r2SCAN+rVV10 with HSE06 band edges predicts that a K self-interstitial in orthorhombic K2GeAs2 (Ibam) has a charge-state transition level (0/+) referenced to the VBM of 1.41 eV and a charge-state transition level (0/+) under the CBM of 0.16 eV.